Simulation summary

Nb4S3Se4Te (space group P3m1) | PET-OMAD-S (machine-learned potential) (remark: doubtful: it includes the strain energy of another functional's geometry) | formation energy from the elements -0.9 eV/atom
W3ReSe2Te6 (space group Pm, #6) | LDA (remark: doubtful: it includes the strain energy of another functional's geometry) | formation energy from the elements -0.1 eV/atom
NiAl (space group R-3m) | LDA | formation energy from the elements -0.4 eV/atom [experimental value: NiAl (β, Pm-3m): formation enthalpy = -118.5 kJ/mol]
Ba2CuTeSe6 (space group I4/m, #87) | r2SCAN | formation energy from the elements -1.0 eV/atom
Nb5B6 (space group Cmmm) | r2SCAN+rVV10+SOC (remark: doubtful: it includes the strain energy of another functional's geometry) | formation energy from the elements -0.9 eV/atom
TeSe (space group I4/mmm, #139) | PET-MAD-S 1.6 (machine-learned potential) | formation energy from the elements 0.1 eV/atom
LiO3Cl (space group Pnma) | r2SCAN (remark: doubtful: it includes the strain energy of another functional's geometry) | formation energy from the elements -0.7 eV/atom [experimental value: LiO3Cl (phase not stated): formation enthalpy = -369 kJ/mol, or -0.7649 eV/atom (298 K)]
TbFeB2C2 (space group I4/mmm, #139) | PBE | formation energy from the elements -0.1 eV/atom